r²SCAN run on ScNbV₄ (space group F4̄3m, #216) (remark: without LO-TO splitting) finished: highest Γ-point phonon frequency = 246 1/cm
HSE06 run on TaMnRu₂ (space group P4/mmm, #123) (remark: without LO-TO splitting) finished: highest Γ-point phonon frequency = 272 1/cm
r²SCAN run on HfTiAu₂ (space group P4mm, #99), -2.25% (001) biaxial strain, out-of-plane dimension fixed (remark: without LO-TO splitting) finished: highest Γ-point phonon frequency = 271 1/cm
LDA run on ZrGe (space group Cmcm, #63), -1.5% isotropic strain within the (001) plane (remark: without LO-TO splitting) finished: highest Γ-point phonon frequency = 263 1/cm
HSE06 run on hcp Al, +0.8% uniaxial deformation along [0001] (remark: without LO-TO splitting) finished: highest Γ-point phonon frequency = 300 1/cm
MACE-MPA-0 (machine-learned potential) run on CaGa₃ (space group Pm3̄m, #221) (remark: without LO-TO splitting) finished: highest Γ-point phonon frequency = 219 1/cm
PET-OMat-S (machine-learned potential) run on Hf3Ru3BP2 (space group P-62m) (remark: without LO-TO splitting) finished: highest Γ-point phonon frequency = 397 1/cm
PBEsol run on HfZr₂Ru₃ (space group P4/mmm, #123), -4.5% uniaxial deformation along [001], cell otherwise fixed (remark: without LO-TO splitting) finished: highest Γ-point phonon frequency = 284 1/cm
MACE-MPA-0 (machine-learned potential) run on SnGe₄Si (space group P3m1, #156) (remark: without LO-TO splitting) finished: highest Γ-point phonon frequency = 323 1/cm
PBEsol run on CsGaS₂-mC16 (remark: without LO-TO splitting) finished: highest Γ-point phonon frequency = 383 1/cm
PBEsol run on Nb₂IrPt₅ (space group I4/mmm, #139), -2% uniaxial deformation along [100] (remark: without LO-TO splitting) finished: highest Γ-point phonon frequency = 186 1/cm
HSE06 run on MgAlSiN₃ (space group P2₁, #4) (remark: without LO-TO splitting) finished: highest Γ-point phonon frequency = 912 1/cm